Simulation summary

Hf2Zr2Se3S2Te3 in Pm | rVV10 (remark: doubtful: the cell and its end members may not have kept one structure) | energy of mixing from Hf2Zr2S5Te3 and Hf2Zr2Se5Te3 in the Pm structure 2.914 meV/atom